Simulation summary

Within HSE06, monoclinic ordered InTe₀.₂₅S₀.₇₅ in Pm (remark: doubtful: it includes the strain energy of another functional's geometry) is found to have an excess enthalpy over a mechanical mixture of Pnnm InS and Pnnm InTe of 16.99 meV per atom.